Simulation summary

MgSnP2 in Pbam was studied in r²SCAN, where its crystal density equals 3.35 g/cm3, its E_hull (compound itself excluded from the hull) equals 43 meV/atom and its cohesive energy E_c equals 3.30 eV per atom.
SnLaCa2N in P4/mmm was studied in r²SCAN, where its net magnetic moment μ equals 0.00 μ_B/atom.
Within r²SCAN+U, InMn2F5 in P21 is found to have an E_form of -2.59 eV per atom.
BiSb in C2/m was studied in r²SCAN+rVV10, where its shear modulus equals 13 GPa and its E equals 33 GPa.
MnCoAl in P-3m1 was studied in r²SCAN, where its E_form equals -0.35 eV per atom.
Within r²SCAN, ZrB8 in Cm is found to have a cell volume per atom of 8.3 Å³/atom.
The (101) surface of Fe7Ge in I4/mmm was studied in r²SCAN, where its work function equals 4.35 eV.
Within r²SCAN, Ni3BaSe4 in P6/mmm is found to have a net magnetic moment μ of 0.00 μ_B/atom.
TiVN2 in Fd-3m was studied in r²SCAN, where its net magnetic moment μ equals 0.00 μ_B/atom.
Within r²SCAN, Ba4CuInBi4 in I222 is found to have an E_form of -0.87 eV per atom.
Within r²SCAN+U+rVV10, MoBr2F in C2/c (remark: not an altermagnet) is found to have a degree of spin polarisation of a current flowing in the best direction of 0.00 %, a max. AM spin splitting of 0.00 eV and an average AM spin splitting of 0.000 eV.
Within r²SCAN, W3Si4 in I4/mmm is found to have a crystal density of 11.46 g/cm3, a cohesive energy E_c of 6.35 eV per atom and a DOS(E_F) of 0.148 per eV per atom.
VGaO3 in C2/m was studied in r²SCAN+U, where its E_form equals -2.34 eV per atom.
WRh2O6 in P42/mnm was studied in HSE, where its computed E_g equals 1.22 eV.
Within r²SCAN, Cr2NbC2 in R-3m is found to have a maximum atomic magnetic moment μ_max of 2.09 μ_B, a saturation magnetization of 0.00 T, an absolute spin polarisation at the Fermi level of 0.00 % and an energetic preference for ferromagnetism over the lowest-lying alternative ordering of -189 meV per magnetic atom.
SiS in C2/c was studied in diffusion Monte Carlo on cohesion (with LDA's fixed nodes), where its DMC atomization energy per atom equals 4.24 eV per atom.
Co3Fe in P4/mmm was studied in r²SCAN, where its bulk elastic modulus equals 202 GPa.
Mg2BO4H in P21 was studied in r²SCAN+rVV10, where its cell volume per atom equals 12.0 Å³/atom.
Within r²SCAN, CdGeAs2 in P-4m2 is found to have a crystal density of 5.48 g/cm3, an E_hull (compound itself excluded from the hull) of 71 meV/atom, a cohesive energy E_c of 2.75 eV per atom and a DOS(E_F) of 0.09 per eV per atom. In the lab, CdGeAs2 (I-42d) shows a density of 5.6 g/cm³ (crystalline state).
Au2LaNaAs2 in Pnnm was studied in r²SCAN+rVV10, where its bulk elastic modulus equals 71 GPa.
Within r²SCAN+rVV10, Si3PS in C2/m is found to have a computed direct band gap of 1.17 eV.
MnV5Nb2SiB4 in I4cm was studied in r²SCAN, where its crystal density equals 6.48 g/cm3, its cohesive energy E_c equals 5.99 eV per atom and its DOS(E_F) equals 0.317 per eV per atom.
Within r²SCAN, TaCa2Te4 in Immm is found to have an E_form of -1.13 eV per atom.
Within r²SCAN+rVV10, Al2SiO5 in Pnnm is found to have a net magnetic moment μ of 0.00 μ_B/atom.
NbFeCa2O6 in C2/c was studied in r²SCAN, where its crystal density equals 4.61 g/cm3, its E_hull (compound itself excluded from the hull) equals 29 meV/atom and its cohesive energy E_c equals 6.07 eV per atom.
Within r²SCAN, MnSrO2 in P63mc is found to have a bulk elastic modulus of 92 GPa.
LuScVFe3 in P63mc was studied in r²SCAN, where its maximum atomic magnetic moment μ_max equals 2.49 μ_B, its saturation magnetization equals 0.33 T and its absolute spin polarisation at the Fermi level equals 17 %.
AlPO4 in I-42m was studied in r²SCAN, where its computed E_g equals 5.67 eV. When AlPO4 (phase not stated) is measured, the optical gap is 8.1 eV.
Within phonons alone in r²SCAN, at 300 K, YZrNi2Si2 in P-6m2 is found to have a r2SCAN electron mean free path at 300 K of 7.8 nm.
Zr2GeO2 in Pmmn was studied in r²SCAN, where its E_form equals -2.44 eV per atom.
Within r²SCANh, Sr2Pt3O8 in R-3m is found to have a net magnetic moment μ of 0.00 μ_B/atom.
Within r²SCAN, NbBaRbO4 in Pnma is found to have a cell volume per atom of 19.3 Å³/atom.